{"compound": "CaLaCrTaO6", "space_group": "Pc", "method": "r²SCAN+U", "pressure coefficient of the band gap dE_g/dP [meV/GPa]": -89.8, "calculated hydrostatic deformation potential of the gap (dE_g/dlnV) [eV]": 10.6, "calculated V(∂Eg^dir/∂V) [eV]": 10.3, "logarithmic volume derivative of the magnetic moment": 0.26, "bulk modulus B [GPa]": 118}
{"compound": "Mo2V3W3", "space_group": "Immm", "method": "r2SCAN meta-GGA", "bulk modulus B0 [GPa]": 263}
{"compound": "AlLi4O6Tc", "space_group": "C2", "method": "r2SCAN meta-GGA", "mean Li Bader volume [Å^3]": 2.9, "mean Al Bader volume [Å^3]": 3.1, "mean Tc Bader volume [Å^3]": 9.5, "mean O Bader volume [Å^3]": 13.2}
{"compound": "Br2Cl4Cs2Pa", "space_group": "C2/m", "method": "r²SCAN+rVV10", "bulk modulus B0 [GPa]": 17}